Compound & Space group & System & Functional & Remark & Result \\
\hline
Co$_3$Mo$_2$Si$_4$ & Imm2 & - & PBEsol+DMFT & - & maximum dynamically screened moment of a d shell in the paramagnetic state 0.185 μB; highest instantaneous on-site magnetic moment of the d electrons 1.764 μB; quasiparticle mass enhancement factor m*/m$_b$ 1.177 \\
Ni$_2$La$_2$O$_5$ & C2/c & $\mathrm{N_{O}}$ defect (4-fold site), on 1 of 20 sublattice sites & PBEsol+DMFT & doubtful: the cells may be in different spin or electronic states, so their differences needn't come from the stated change & maximum dynamically screened moment of a d shell in the paramagnetic state 1.749 μB; highest instantaneous on-site magnetic moment of the d electrons 1.834 μB \\
Zn$_9$Ru$_2$La$_3$ & C2/m & $\mathrm{Ca_{La}}$ defect (17-fold site), on 1 of 6 sublattice sites & PBEsol+DMFT & - & maximum dynamically screened moment of a d shell in the paramagnetic state 0.116 μB; highest instantaneous on-site magnetic moment of the d electrons 1.397 μB \\
MnNi5AlGa & Fmm2 & - & PBEsol+DMFT & - & maximum dynamically screened moment of a d shell in the paramagnetic state 3.528 μB; highest instantaneous on-site magnetic moment of the d electrons 3.689 μB \\